Simulation summary

| compound | symmetry | method | result |
|---|---|---|---|
| Mn3Ni4Be2Tl | I4/mmm | r2SCAN+rVV10 | density 8.16 g/cm3; E_coh per atom 4.23 eV atom⁻¹; Fermi-level density of states 0.258 per eV per atom |
| MoVF₆ | No. 123 | r2SCAN+U+rVV10 | density 3.41 g/cm3 |
| BeSrSiO₄ | No. 173 | DFT (r2SCAN) | density 3.72 g/cm3; signed distance to the hull of all other phases (positive above) 2 meV per atom; E_coh per atom 6.27 eV atom⁻¹ |
| Zr₂N₂Se | No. 194 | DFT (r2SCAN) | V/N 15.3 Å^3/atom |